(110) defect chalcopyrite CdGa<sub>2</sub>Te<sub>4</sub> surface by r2SCAN+rVV10 (remark: may be polar) => surface energy 0.54 J/m²
(111) Li<sub>2</sub>PtGa surface (F-43m) by r2SCAN => surface energy 0.80 J/m²
(311) ordered GaSb<sub>0.125</sub>As<sub>0.875</sub> surface (F-43m) by r2SCAN+rVV10 => surface energy 0.94 J/m²
(210) spinel HgAl<sub>2</sub>Se<sub>4</sub> surface by r2SCAN => surface energy 0.41 J/m²
(211) L10 TiGa surface by LDA => surface energy 2.00 J/m²
MgAl(HPO4)(PO4)·2H2O (P21), (001) surface by r2SCAN => surface energy 0.47 J/m²
(10-10) W<sub>2</sub>N surface (P6<sub>3</sub>/mmc) by r2SCAN => surface energy 3.04 J/m²
(21-31) ErAgPb surface (P-62m) by r2SCAN => surface energy 1.03 J/m²